Crystal, Space group, Case, Theory, Remark, Result
amorphous Ga-Zn oxide (Ga:Zn = 1:1), -, "Ga atom (bonded to 4 O; 3.16 Å from the defect) at an O vacancy holding one H (charge -1; as H on metal; the missing O was bonded to 2 Ga and 1 Zn; nearest metals Ga at 1.9 Å, Zn at 2.1 Å, Ga at 2.6 Å, Zn at 3.0 Å and Zn at 3.1 Å)", LAK on r2SCAN geometries, such values missed their lab check; a learned potential made the glass; metals trap two of the electrons, ⁷¹Ga quadrupolar coupling constant C_Q 17.7 MHz
the reaction CH3OH* → CH3O* + H* on Ir(211) precovered with 1.6 hfac per nm², -, "1.82 nm² cell, hfac: hexafluoroacetylacetonate", rev-vdW-DF2, not checked against measurements, reaction energy with each species adsorbed separately -0.32 eV
cubic Cu, Fm-3m, "Br interstitial defect, another low site, Br takes a site of Cu and pushes that atom out, Br next to 9 Cu, host Cu displaced off the lattice sites, 0.53 Å from the nearest ideal Cu site", r2SCAN+rVV10 on rescaled r2SCAN geometries, "not checked against measurements; the small cell strains the interstitial, raising its energy", "energy above the r2SCAN most stable configuration, 6-fold Cu-coordinated Br with host Cu shifted from its lattice positions, ZPE not included 0.08 eV"
layered hexagonal (held flat) GaN with Ca on 18.8% of the cation sites and compensating vacancies on 6.25% of the N sites, -, "stress-free, one quasi-random Ga39Ca9N45 cell", DFT-PBEsol, not checked against measurements, ΔE vs. wurtzite (B4) 275.2 meV per formula unit
amorphous In-Ga-Zn oxide (In:Ga:Zn = 1:4:1), -, "Ga atom (bonded to 5 O; to 6 O without the defect; 2.34 Å from the defect) at an O vacancy (charge +2; the missing O was bonded to 3 Ga; nearest metals Ga at 1.6 Å, Ga at 2.3 Å, Ga at 3.0 Å, Ga at 3.2 Å and Ga at 3.3 Å)", DFT-r2SCAN, such values missed their lab check; a learned potential made the glass; includes a lasting rearrangement of the glass, ⁷¹Ga quadrupolar coupling constant C_Q 7.0 MHz; quadrupole asymmetry parameter η 0.71
cubic ordered In0.25Al0.75P, P-43m, "Pb substituting for In, an ordered alloy", DFT-r2SCAN, -, N_unpaired (q = +1) 0.0; N_unpaired (q = 0) 1
"amorphous Si2N2O with 1.7 NH2, 3.4 OH and 3.4 NH per nm²", -, "recoil ejection of Si(OH) from the surface, kick along the outward normal to the group Si(OH) as a whole, which has 1 Si-O and 2 Si-N bonds to the surface and whose Si lies 2.26 Å below the highest atom, 1.18 nm² cell at 0 K, one trajectory after a recoil of 21.47 eV, the departing fragment being the kicked atoms with any ligands that hung on them, less any that have broken away", r2SCAN molecular dynamics, a learned potential made the glass, "restoring force acting on the outgoing fragment, t = 67.68 fs 2.38 eV/Å; restoring force acting on the outgoing fragment, t = 87.48 fs 0.10 eV/Å; restoring force acting on the outgoing fragment, t = 105.2 fs 2.27 eV/Å; restoring force acting on the outgoing fragment, t = 126.77 fs 2.48 eV/Å"
amorphous Al2O3 on amorphous In3GaZn2O8, -, added S atom (bonded to 4 Al at 2.33 to 2.45 Å; 0.4 Å into the amorphous Al2O3 from the interface) at an O vacancy with added S (charge 0; 0.4 Å into the amorphous Al2O3 from the interface) in a stack, r2SCAN ΔSCF on HSE06 geometries, atoms' shifts narrowly missed their lab check; one small model of the interface; includes a wider rearrangement of the stack, "core-level S 2p3/2 binding energy (on a scale that puts the mean O 1s line of the amorphous Al2O3 at 531 eV, calibrated to one measured line of each element) 160.65 eV"
reaction Al(CH3)3* → Al(CH3)2* + CH3* on Al-terminated RuAl(100) precovered with 1.9 dmbd per nm², -, "1.61 nm² cell, dmbd: 2,3-dimethylbutadiene", RPBE//rev-vdW-DF2, -, activation energy from the adsorbed reactant 1.09 eV; transition-state energy referenced to the vapor-phase reactant 1.13 eV
"transfer of SiH3 from adsorbed cyclo[C(CH2CH3)(SiH3)CHCHCHCH] to the (Co,Si)-terminated (110) face of CoSi2 to leave an adsorbed EtCp ligand", -, -, r2SCAN+rVV10//rev-vdW-DF2, not checked against measurements, reaction energy with each species adsorbed separately -0.72 eV
zircon-type HfSiO4, -, "Co substituting for Hf, net spin 6 μB at charge +1 and 5 μB at charge 0", DFT-HSE06, the same atoms are lower as another defect; the spin is unsure, configuration-coordinate difference ΔQ between the q = +1 and q = 0 equilibrium geometries 2.89 amu^½ Å; peak atomic displacement for the +1/0 charge-state pair 0.21 angstrom
clean α-Al2O3(0001), -, "S atom (in F3S; bonded to 3 F, and to O of the surface) of reacted SF4 (split into F3S (on O) and F (on Al)), coverage 0.73 per nm²", r2SCAN ΔSCF on r2SCAN+rVV10 geometries, "not checked against measurements; other products may be lower; less sure, as electrons probably drifted into a level that the hole pulls down", "S 2p3/2 core-level shift with respect to S bound to 4 F atoms in gaseous SF4 -2.44 eV; S 2p3/2 BE shift due to final-state effects, referenced to S with 4 bonded F neighbors in SF4 vapor -2.01 eV"
amorphous indium-gallium oxide (2:1 In:Ga), -, "O atom (bonded to 3 In and 1 Ga; 2.95 Å from the defect) at an O vacancy with one H 2.8 Å away (charge -1; as H on metal; the missing O was bonded to 2 In and 2 Ga; the metals nearest to the vacant site are In at 1.8 Å, Ga at 1.9 Å, In at 2.2 Å, Ga at 2.5 Å and Ga at 3.6 Å)", DFT-r2SCAN, "not checked against measurements; a learned potential made the glass; metals trap two of the electrons, and in HSE06 such forms are almost never as stable as charge +1; includes a lasting rearrangement of the glass; without the cell's charged background, about 0.2 eV higher per unit of positive charge; with the core hole its sign may differ", initial-state ΔBE(O 1s) vs. the O mean in the defect-free film 0.22 eV; initial-state O 1s core-level binding energy shift relative to the same atom in the defect-free structure 0.09 eV
tetragonal P42/nmc ZrO2, -, "clamped to the polar phase's (011) plane at -3% biaxial strain, in its own lowest orientation", DFT-PBEsol, not checked against measurements, smallest of the three pseudocubic lattice parameters 5.060 angstrom
ordered Hf0.5Zr0.5O2, Pc, "Al substituting for Zr, net spin 1 μB at charge 0 and 0 μB at charge -1", DFT-HSE06, the same atoms are lower as another defect; such values missed their lab check, "effective phonon frequency ħΩ for charge state 0 in the 0/-1 configuration coordinate diagram 29 meV; relaxation energy in charge state -1, from the equilibrium geometry of charge state 0 1.51 eV; Huang-Rhys parameter for charge state -1, from the relaxed geometry of charge state 0 39; effective phonon frequency ħΩ for charge state -1 in the 0/-1 configuration coordinate diagram 34 meV; 0 K emission peak width (FWHM) for capture of a CBM electron by the 0 charge state 0.58 eV"
SiH4(a) → SiH3(a) + H(a) on the Ru(0001) surface with a preadsorbed fluorine density of 11.8 atoms/nm², -, 1.02 nm² cell, harmonic transition-state theory on rev-vdW-DF2, "this method missed its lab check on clean surfaces' barriers; the barrier may be too high, as the path starts above the reactants' lowest state; the layer rearranges into a higher form than its reference, and a lower one may exist; a lower path, on which other bonds change too, may exist; the barrier may be too low, as DFT didn't follow the whole path", decadic logarithm of the forward rate coefficient in s⁻¹ at 200 °C 3.0; decadic logarithm of the forward rate coefficient in s⁻¹ at 300 °C 4.8; decadic logarithm of the forward rate coefficient in s⁻¹ at 400 °C 6.1
amorphous indium-zinc oxide (5:1 In:Zn), -, "O atom (bonded to 3 In and 1 Zn at 2.10 to 2.12 Å), defect-free, quenched sample 4", r2SCAN with semicore states, such values missed their lab check; a learned potential made the glass, ¹⁷O quadrupole coupling constant (C_Q) 2.98 MHz
W(CO)6 on a fluorinated bixbyite In2O3(111) slab with 3.4 F in bridging sites per nm², -, "coverage 0.56 per nm², intact", rev-vdW-DF2//r2SCAN+rVV10, not checked against measurements, binding energy to the surface (negative if bound) -0.47 eV
amorphous SiBCN with 8 at.% H (Si28B24N54C8H10 model), -, "reaction B-N + CH3OH → B-OCH3 + H-N of one molecule with one B-N bond, at one 1.45 Å bond picked for a low transition state, with the attacked B bonded to 3 N, and the leaving N to 1 H and 2 B at angles of 104° and 118° to the bond", rev-vdW-DF2 on r2SCAN+rVV10 geometries, not checked against measurements; the glass is a bond-switching model; this glass's gap and easiest reactions may be those of defects, energy of the pre-reaction complex relative to the gas-phase molecule and the bare glass -0.74 eV
(110) surface of germanium with every outermost atom terminated by a single hydrogen atom, -, "etch step (*Ge)(*GeH)2Ge• + BCl3(g) → (*Ge)(*GeH)2GeCl + BCl2(g) (the dangling bond taking Cl from BCl3), 1.36 nm² cell", r2SCAN+rVV10, this method missed its lab check on barriers; semilocal DFT tends to lower or remove radicals' barriers; the product is barely a minimum, reverse activation barrier with respect to the adsorbed final state 0.01 eV
tetragonal MoSi2, I4/mmm, Mn substituting for Mo, DFT-r2SCAN, -, net Bader charge of manganese 0.13 e; magnetic moment on the Mn atom 0 μ_B; defect relaxation volume -5.4 Å3; shortest Mn-Si interatomic distance 2.57 angstrom; shortest Mn-Mo interatomic distance 3.18 angstrom
orthorhombic-phase (100) Hf0.5Zr0.5O2 on top of a-SiO2, -, Si atom (bonded to 4 O at 1.57 to 1.65 Å; 3.5 Å from the defect's centre; 0.9 Å into the amorphous SiO2 from the interface) at an O vacancy with 2 Al in place of Hf and Zr beside it (charge 0; 1.1 Å into the orthorhombic Hf0.5Zr0.5O2 from the interface) in a stack, HSE06 ΔSCF, atoms' shifts narrowly missed their lab check; one small model of the interface; the alloy is an ordered stand-in; the frozen core made Si's shifts 12% too large in test molecules, silicon 2p binding energy minus its average over the interior of the amorphous SiO2 lacking the defect 0.19 eV
isolated Os⁰–Tl⁰ atom pair, -, "lowest electronic state found, relative to the separate atoms", scalar-relativistic MP2, not checked against measurements, interaction energy at a separation of 0.45 Å 8067.4 eV; interaction energy at a separation of 1 Å 353.6 eV; interaction energy at a separation of 1.1 Å 225.8 eV
an N vacancy with added 2 H near the interface of pseudomorphic Al0.25Ga0.75N on GaN(0001), -, "1.0 Å into the Al0.25Ga0.75N from interface 1, the Ga face, (0001), of GaN against Al0.25Ga0.75N", DFT-r2SCAN, one site in one model; not checked against measurements, binding energy (positive if bound) relative to 2 separate atoms of interstitial H 5.0 Å into the Al0.25Ga0.75N (Fermi level at the VBM of GaN) 0.24 eV; binding energy (positive if bound) relative to 2 separate atoms of interstitial H 5.0 Å into the Al0.25Ga0.75N (Fermi level at mid-gap of GaN) 1.86 eV; binding energy (positive if bound) relative to 2 separate atoms of interstitial H 5.0 Å into the Al0.25Ga0.75N (Fermi level at the CBM of GaN) 3.65 eV